DFT results

Ti2Ir3Ni2Al3 in P4mm, No. 99 by PET-OMat-S (machine-learned potential) (remark: without LO-TO splitting) → top zone-centre optical mode 392 1/cm